crystal & symmetry & case & theory & atomic volume [Å3/atom] \\
\hline
Al$_{3}$Ru$_{2}$La$_{3}$ & No. 12 & - & r²SCAN & 23.9 \\
Al$_{2}$Ni$_{3}$Mn & No. 123 & - & GGA-PBEsol & 11.8 \\
AlMo$_{4}$GeC$_{2}$ & No. 187 & (10$\bar{1}$0)-plane biaxial strain: +1.2% & HSE & 13.3 \\
Ti3NbCoAl5 & P4mm & - & GGA-PBEsol & 15.0 \\
Zn$_{2}$Sc$_{2}$SiGe & No. 187 & - & GGA-PBEsol & 16.4 \\
AlIr$_{2}$Mn$_{2}$Ti$_{2}$Ge & No. 115 & - & r²SCAN & 13.4 \\
ZnBa$_{2}$F$_{6}$ & No. 139 & - & r²SCAN & 15.1 \\
NbBiPb$_{2}$O$_{6}$ & No. 12 & - & DFT-LDA & 14.3 \\
TaK$_{3}$SeTe$_{3}$ & No. 160 & - & HSE & 38.7 \\
NbGeW$_{2}$Si$_{2}$ & No. 38 & - & r²SCAN & 15.0 \\
HfSeHBr & R3m & - & rev-vdW-DF2 & 18.6 \\
Pd6NiIn2 & C2/m & - & PET-OMat-S (machine-learned potential) & 15.9 \\